formula  space group  system  theory  remark  result
Si  Fd-3m  Fe on Si's site at the 30° Shockley partial, Burgers vector 1/6⟨112⟩, line along ⟨110⟩, glide plane (111), core structure: glide set, with its core atoms paired along the line, one defect per 15.4 Å of line  HSE06 on r2SCAN geometries  the same calculation in r2SCAN missed its lab check  E$_b$ to the dislocation (q = -1, E$_b$ > 0 attractive) 0.85 eV; E$_b$ to the dislocation (q = 0, E$_b$ > 0 attractive) 0.93 eV
SiC  P6$_3$mc  Cu_Si at the Si core of the basal-plane 90° Shockley partial dislocation, 4H polytype, Burgers vector 1/3⟨1-100⟩, line along ⟨11-20⟩, glide plane (0001), core structure: glide set, with the double-period reconstruction, one defect per 12.3 Å of line  r2SCAN meta-GGA  this method missed its lab check in Si; the clean core has a lower form, which was corrected for  defect–dislocation binding energy at E$_F$ = E$_V$ + 0.48 eV, positive for attraction 2.96 eV; defect–dislocation binding energy at E$_F$ = E$_V$ + 2.4 eV, positive for attraction 1.65 eV
GaAs  F$\bar{4}$3m  missing arsenic atom at the gallium-terminated core of the 90° Shockley partial, Burgers vector 1/6⟨112⟩, line along ⟨110⟩, glide plane (111), core structure: glide set, with the double-period reconstruction, one defect per 16.0 Å of line  HSE06 on r2SCAN geometries  the same calculation in r2SCAN missed its lab check in Si; includes the potential of a charged line, which depends on the cell  defect–dislocation binding energy at E$_F$ = E$_V$ + 0.45 eV, positive for attraction 1.68 eV; defect–dislocation binding energy at E$_F$ = E$_V$ + 1.19 eV, positive for attraction 1.15 eV